Computed values

At the PET-OMAD-S (machine-learned potential) level, MoTiSiGe3 (C2) shows a modulus of rigidity (Hill average) of 98.91 GPa, a Hill Young's modulus EH of 242.5 GPa, a νH of 0.226, a longitudinal sound speed in the polycrystalline material of 6.174 km/s, a polycrystalline transverse sound velocity of 3.674 km/s and a Debye temperature from elastic constants of 494.1 K.

At the HISS+SOC level, HgSnBi2 (I-42d, No. 122) shows a calculated energy gap of 0.00 eV.

At the WC level, YSc2In3Se6 (C2/m, No. 12) (remark: doubtful: the gap is so narrow that the bands may be inverted) shows an electron effective mass m* of 0.74 m0.

At the PBEsol level, Mo2CSi (Pmm2, No. 25) shows a softest optical mode frequency at q = 0 (negative if unstable) of 134.2 cm-1, a λep of 0.514 and an average distance an electron travels between collisions at 300 K of 4.958 nm.

At the PBEsol level, Mg5Ni (P4/mmm, No. 123) shows a softest optical mode frequency at q = 0 (negative if unstable) of 92.84 cm-1.

At the HSE06 level, Zr5MoC2N4 (P-6m2) shows a calculated energy gap of 0.00 eV.

According to r2SCAN, In2Ga2AlP5 (I-4m2) (on the lattice of In2Ga2AlAs5) has an avg. NN distance rNN of 2.504 Å and an average distance from the P site to its 4 nearest neighbors of 2.534 Å.

According to HSE12s, ZnHg3Te4 (R3m, No. 160) has a calculated min. direct gap of 0.374 eV.